Simulation summary

| compound | symmetry | case | method | result |
|---|---|---|---|---|
| awaruite (Ni3Fe) | - | bismuth replacing nickel, 1 of 24 replaced | DFT-r2SCAN | density of states within about 0.4 eV of the Fermi level 0.730 states/eV per atom; spin polarisation near the Fermi level -61.52 %; largest spin moment on one atom 3.162 μB |
| YB6 (yttrium hexaboride) | Pm-3m, No. 221 | fluorine replacing boron, 1 of 24 replaced | DFT-HSE06 | density of states within about 0.4 eV of the Fermi level 0.104 states/eV per atom |
| W2 Zr1 | P63/mmc, No. 194 | - | DFT-HSE06 | density of states within about 0.4 eV of the Fermi level 0.378 states/eV per atom |
| Co3 Hf2 Mn1 | R-3m, No. 166 | neutral vacant cobalt site, 24-atom supercell | DFT-HSE06 | density of states within about 0.4 eV of the Fermi level 0.448 states/eV per atom; spin polarisation near the Fermi level -5.38 %; net spin moment of the cell 22.2 μB; largest spin moment on one atom 3.372 μB |